First-principles data

crystal; theory; result
P-4m2 Ga2AsP(100) [zincblende (110)] on C2/m Ga2O3(100); r²SCAN+rVV10 with HSE06 band edges; "ΔEv (Ga₂AsP relative to Ga₂O₃) 2.96 eV; ΔEc (Ga₂AsP relative to Ga₂O₃) 0.547 eV"
cubic Rb₂TeCl₆(110)/cubic GaAs(110) junction; r²SCAN+rVV10 with HSE06 band edges; "ΔEv (Rb₂TeCl₆ relative to GaAs) -2.45 eV; ΔEc (Rb₂TeCl₆ relative to GaAs) -0.679 eV"